Computed values

Formula	Symmetry	Case	Method	Remark	Result
FePt4Ni7	P-1	-	MACE-MPA-0 (machine-learned potential)	-	mean atomic volume 12.7 Å^3/atom
MgZn₃Hf₄N₈	C2, #5	-	SevenNet-0+D3(BJ) (machine-learned potential)	-	K0 158 GPa
Zr6RuSi2	P-62m	-	LDA	-	average DOS within approximately ±0.4 eV of the Fermi level 0.949 states/eV per atom
TiV₂(101̄0)	P6₃/mmc, #194	8.7 Å thick film	LDA	doubtful: it includes the strain energy of another functional's geometry	γ_surf 2.35 J m⁻²
CaZnSi	P6₃/mmc, #194	neutral vacancy on the silicon sublattice, 54-atom host supercell, chemical potentials taken from the elemental phases	r²SCAN	-	formation energy E_f 2.47 eV
Ba₆Se₄S	C2/m, #12	-	PET-OMAD-S (machine-learned potential)	-	Hill-averaged shear modulus GH 19.94 GPa; modulus of elasticity (Hill average) 49.98 GPa; highest Γ-point phonon frequency of the simulation cell 179.1 1/cm; excess enthalpy over a mechanical mixture of C2/m Ba₆S₅ and C2/m Ba₆Se₅ 2.354 meV per atom; ν_VRH 0.253; isotropic aggregate VP 3.560 km s⁻¹
LuTlPo₂	R3̄m, #166	-	r²SCAN	-	mean atomic volume 36.1 Å^3/atom
TaV₅C₄(100)	C2/m, #12	18.4 Å thick film	r²SCAN+SOC	-	average DOS within approximately ±0.2 eV of the Fermi level 0.702 states/eV per atom
SrNi4In2	I4/mcm	(101) surface, 5.5 Å film	r²SCAN	-	mean nearest-neighbor separation 2.491 Å; separation of the film's two opposite outermost atomic planes 4.695 Å; shortest interatomic distance 2.252 Å
RuCo₂Al	Fm3̄m, #225	-	PBEsol	-	frequency of the lowest Γ-point optical mode (negative values denote imaginary frequencies) 208.5 1/cm
HfNi₂ZnAl₄	I4/mmm, #139	hafnium-site tantalum, 1/4 substitution	optB88-vdW	doubtful: it includes the strain energy of another functional's geometry	substitution energy 0.67 eV
NaHgF3	R3c	neutral Na-on-Hg antisite, 40-atom cell	PBEsol	doubtful	net magnetic moment of the simulation cell (spin only) 0.359 Bohr magnetons; maximum local spin moment 0.020 Bohr magnetons